DFT results

HISS + one-dimensional multiphonon theory with HSE06 coupling run on β-Si3N4 (P63/m), B on Si's site next to interstitial H, net spin 0 μB at charge 0 and 1 μB at charge -1, in a metastable form at charge -1 (remark: it has rearranged away from the named sites; one charge is never the lowest (negative U); one vibration describes it poorly; such values missed their lab check badly, and real capture can be far faster) finished: electron trapping cross-section at 300 K, direct multiphonon mechanism, trap charge 0 before capture = 2e-15 cm²